At the r2SCAN+rVV10 level, Cs2NaCuCl6 (Fm-3m) shows a shortest Cu–Cl bond length of 2.36 angstrom, a shortest Na–Cl bond length of 2.74 angstrom and a shortest Cs–Cl bond length of 3.61 angstrom.
According to r2SCAN+rVV10, LiSn2SbTe4 (P2/m) has a σ_abs/V for a small spherical nanoparticle in water at λ = 400–700 nm of 15 μm²/μm³ and a σ_abs/V for a small spherical nanoparticle in water at λ = 700–1350 nm of 2.9 μm²/μm³.
According to r2SCAN meta-GGA, Sc6ZnIn5 (Cmmm) has a shortest Sc–In bond length of 3.03 angstrom and a shortest Sc–Zn bond length of 3.05 angstrom.
According to r2SCAN+rVV10, CsAuPaTe3 (Cmcm) has a formation energy from the elements of -1.00 eV/atom.
According to r2SCAN meta-GGA, Ni4As3Se5 (R3) has a N_3d(EF) of Ni in states/(eV·Ni atom) of 0.58, a N_4s(EF) of As in states/(eV·As atom) of 0.064, a N_4p(EF) of As in states/(eV·As atom) of 0.24 and a N_4p(EF) of Se in states/(eV·Se atom) of 0.27.
At the r2SCAN meta-GGA level, Rb3Na2CuF9 (P-3m1) shows an average volume per atom of 15.2 Å^3/atom.
According to r2SCAN meta-GGA, Co2Ni5Ir (Immm) has an ε′(633 nm) of -16 and an imaginary dielectric function ε2(633 nm) of 32.
According to r2SCAN+U, AlNbVO6 (P42nm) has a mean Bader charge on aluminum atoms of 2.60 e, a mean Bader charge on niobium atoms of 2.92 e, a mean Bader charge on vanadium atoms of 2.25 e and a mean Bader charge on oxygen atoms of -1.30 e.
According to r2SCAN+U, MnSnWO6 (P-31c) has a ratio of bulk to shear moduli (K/G) of 2.27, a compressional wave velocity of 5.37 km s⁻¹, a transverse elastic wave velocity vt of 2.83 km s⁻¹, an average acoustic velocity of 3.16 km s⁻¹, a characteristic Debye temperature Θ of 410 K and a glass limit of κ_lat of 1.2 W m-1 K-1.
At the r2SCAN meta-GGA level, Sr2Ir4GaGe3 (P-4m2) shows a formation energy from the elements of -0.68 eV/atom.
At the r2SCAN+U level, CoPtSbO6 (P42nm) shows an electron effective mass of 19.00 m_e.
According to r2SCAN+rVV10, InBi (P63/m) has a width of the energy range where the principal components of Re ε differ in sign of 0.00 eV and a mean interband ε″ (800–2500 nm) of 75.